Calculated properties

r2SCAN+U+rVV10 predicts that Rb3NaMn2Br9 (P-3m1) has a product of resistivity and electron mean free path along the least favourable axis of 394 ×10⁻¹⁶ Ω m² and a transport spin polarization Pt of 100 %.
r²SCAN gives HfRh5As (P4/mmm) a product of resistivity and electron mean free path along the least favourable axis of 13.1 ×10⁻¹⁶ Ω m².
r²SCAN gives PtRh3Ni3 (R-3) a product of resistivity and electron mean free path along the least favourable axis of 9.58 ×10⁻¹⁶ Ω m² and a transport spin polarization Pt of -8 %.
r2SCAN+rVV10 gives Au3PtBa2Sb4 (P-4m2) a product of resistivity and electron mean free path along the least favourable axis of 49.9 ×10⁻¹⁶ Ω m².
r²SCAN predicts that AuGeS (Pmn21) has a product of resistivity and electron mean free path along the least favourable axis of 26.8 ×10⁻¹⁶ Ω m².
r²SCAN gives GaPt6La2Si (Pmmn) a product of resistivity and electron mean free path along the least favourable axis of 22.1 ×10⁻¹⁶ Ω m².
r²SCAN predicts that Ga6Ni6Sc (Immm) has a product of resistivity and electron mean free path along the least favourable axis of 23.6 ×10⁻¹⁶ Ω m² and a transport spin polarization Pt of 5 %.
r²SCAN predicts that Mg5Y4Ca (P4/mmm) has a product of resistivity and electron mean free path along the least favourable axis of 22.3 ×10⁻¹⁶ Ω m² and a transport spin polarization Pt of 4 %.
r²SCAN predicts that Ga3Mg (Pmm2) has a product of resistivity and electron mean free path along the least favourable axis of 8.69 ×10⁻¹⁶ Ω m².
r²SCAN gives Al3Au6La (P1) a product of resistivity and electron mean free path along the least favourable axis of 30.8 ×10⁻¹⁶ Ω m².
r²SCAN gives MnPd3Pt2 (Cmmm) a product of resistivity and electron mean free path along the least favourable axis of 14.8 ×10⁻¹⁶ Ω m².
r²SCAN predicts that Ru4CeB4 (I41/acd) has a product of resistivity and electron mean free path along the least favourable axis of 96.7 ×10⁻¹⁶ Ω m².
r²SCAN gives Nb5Rh4Pd (P4/mmm) a product of resistivity and electron mean free path along the least favourable axis of 9.91 ×10⁻¹⁶ Ω m².
r²SCAN predicts that Nb3Zr4 (P21/m) has a product of resistivity and electron mean free path along the least favourable axis of 15.7 ×10⁻¹⁶ Ω m².
r²SCAN gives Ca2La3Ni2 (C2/m) a product of resistivity and electron mean free path along the least favourable axis of 54.6 ×10⁻¹⁶ Ω m².
r²SCAN gives Zn3Pt12Ge (P4/mmm) a product of resistivity and electron mean free path along the least favourable axis of 14.3 ×10⁻¹⁶ Ω m².
r²SCAN gives Al5Ir3La2 (Ibam) a product of resistivity and electron mean free path along the least favourable axis of 32.3 ×10⁻¹⁶ Ω m².
r²SCAN predicts that Ga3PdNi2Sc3 (P-62m) has a product of resistivity and electron mean free path along the least favourable axis of 27.8 ×10⁻¹⁶ Ω m².
r²SCAN gives AlCo5Zr2B2 (P4/mbm) a product of resistivity and electron mean free path along the least favourable axis of 39.1 ×10⁻¹⁶ Ω m² and a transport spin polarization Pt of 67 %.
r²SCAN predicts that Ca8IrAu2 (Cm) has a product of resistivity and electron mean free path along the least favourable axis of 51.7 ×10⁻¹⁶ Ω m².
r2SCAN+rVV10 gives V2PdTe6 (C2/m) a product of resistivity and electron mean free path along the least favourable axis of 55.2 ×10⁻¹⁶ Ω m².
r²SCAN gives AuAgMg (Cmcm) a product of resistivity and electron mean free path along the least favourable axis of 13.2 ×10⁻¹⁶ Ω m².
r²SCAN gives YTi2In4 (I4/mmm) a product of resistivity and electron mean free path along the least favourable axis of 27.7 ×10⁻¹⁶ Ω m².
r²SCAN gives Ti5B2Te (I4/mcm) a product of resistivity and electron mean free path along the least favourable axis of 17.7 ×10⁻¹⁶ Ω m² and a transport spin polarization Pt of 16 %.